{"compound": "Bi2STeI2", "system": "sheet", "method": "r2SCAN+D4", "remark": "doubtful", "ionization potential [eV]": 6.37}
{"compound": "Al6As5Sb", "space_group": "Pmm2", "system": "neutral Al-on-Sb antisite, 72-atom cell, from the pure elements", "method": "PBEsol", "remark": "doubtful", "formation energy [eV]": 2.41}
{"compound": "CsClF2", "space_group": "R-3m", "system": "neutral Cl vacancy, 32-atom cell", "method": "PBEsol", "net spin moment of the cell [μB]": 1, "largest spin moment on one atom [μB]": 0.171}
{"compound": "Sr4CaTe5", "space_group": "I4/mmm", "method": "PBEsol", "formation energy [eV per atom]": -1.72}
{"compound": "Sn2GeSi2", "space_group": "C2/m", "system": "(110) surface, 8.2 Å film, hydrogen-capped", "method": "PBEsol", "ionization potential [eV]": 4.77}
{"compound": "intermetallic Mg2RuPt9", "space_group": "P4/mmm", "system": "Ag dopant on a Pt site (Ag_Pt) (site 3 of 4), 1 of 18 replaced", "method": "OFR2", "density of states within about 0.4 eV of the Fermi level [states/eV per atom]": 0.937}
{"compound": "CdZn4O5", "space_group": "I-4", "method": "HSE06", "computed smallest direct gap [eV]": 1.975}
{"compound": "CoLa2Ba2Te2O12", "space_group": "R-3", "system": "neutral missing O atom (v_O) (next to 1 Te), 38-atom supercell", "method": "r2SCAN", "mean outward shift of the defect site's first shell of neighbours [Å]": -0.003, "largest shift of a host atom [Å]": 0.501}
{"compound": "ZrTa5Nb4", "space_group": "P4/mmm", "method": "PET-MAD-S 1.6 (machine-learned potential)", "remark": "without LO-TO splitting", "highest zone-center phonon frequency [cm⁻¹]": 169}
{"compound": "intermetallic MnPd4", "space_group": "I4/m", "system": "(1 1 0) facet, 4.3 Å thick", "method": "N12", "remark": "not the ground state", "density of states within about 0.2 eV of the Fermi level [states/eV per atom]": 1.020, "spin polarisation near the Fermi level [%]": 21.07, "largest spin moment on one atom [μB]": 3.926}
{"compound": "strontium silver copper antimonide Sr2AgCu3Sb4", "space_group": "P-4m2", "system": "neutral Cu-on-Sb antisite (Cu_Sb) (site 3 of 3), 40 atoms per supercell, pure elements as reference", "method": "r2SCAN+D4+SOC", "remark": "doubtful: it includes the strain energy of another functional's geometry", "formation energy [eV]": 2.17}
{"compound": "zirconium titanium molybdenum carbide Zr3TiMoC5", "space_group": "Cm", "system": "neutral missing C atom (v_C) (site 2 of 5), 30 atoms per supercell, pure elements as reference", "method": "MACE-MPA-0 (machine-learned potential)", "formation energy [eV]": 0.48}
{"compound": "Pb4Ca2Te3Se3", "space_group": "Pmmm", "method": "r2SCAN", "median energy of the optical transitions [eV]": 3.228}
{"compound": "PNF2", "space_group": "Cmc2_1", "system": "Ge dopant on a N site (Ge_N), 1 of 8 replaced", "method": "r2SCAN+D3(BJ)", "net spin moment of the cell [μB]": 1, "largest spin moment on one atom [μB]": 0.341}
{"compound": "ScTiP", "space_group": "P4/nmm", "system": "(101) surface, 13.1 Å film", "method": "PBEsol", "density of states within about 0.2 eV of the Fermi level [states/eV per atom]": 1.120}
{"compound": "intermetallic Li4Ba3Bi4", "space_group": "C2/m", "system": "neutral missing Bi atom (v_Bi) (6-fold site), 33-atom supercell", "method": "r2SCAN", "density of states within about 0.4 eV of the Fermi level [states/eV per atom]": 0.151}
{"compound": "Ca2Rh3Zn", "space_group": "R-3m", "system": "neutral Zn vacancy, 24-atom cell", "method": "HSE06", "density of states within about 0.4 eV of the Fermi level [states/eV per atom]": 0.536}
{"compound": "Co3Ag3Cu", "space_group": "R3m", "system": "(11-20) surface, 5.3 Å film", "method": "r2SCAN", "net magnetic moment [μB per atom]": 0.85}
{"compound": "TaHfCN", "space_group": "P3m1", "system": "(11-20) facet, 7.7 Å thick", "method": "PBEsol", "density of states within about 0.2 eV of the Fermi level [states/eV per atom]": 0.543}
{"compound": "Ni2AgIn2", "space_group": "P3m1", "system": "(11-20) surface, 8.6 Å film", "method": "r2SCAN", "surface energy [J/m²]": 1.10}
{"compound": "Ga6PAs5", "space_group": "C2", "method": "HSE06", "volume [Å³ per atom]": 22.5}
{"compound": "chromium silver selenide CrAg3Se4", "space_group": "P-43m", "method": "PBEsol+DMFT", "largest lasting moment of a d shell in the paramagnet [μB]": 1.725, "largest instantaneous moment of a d shell [μB]": 2.491}
{"compound": "intermetallic PtSn2", "space_group": "P2_1/c", "system": "(0 1 0) facet, 6.6 Å thick", "method": "PET-OMat-S (machine-learned potential)", "surface energy [J/m²]": 0.63}
{"compound": "SrPd6In6", "space_group": "C2/m", "system": "neutral In vacancy (site 3 of 3), 26-atom cell, from the pure elements", "method": "PBEsol", "formation energy [eV]": 1.92}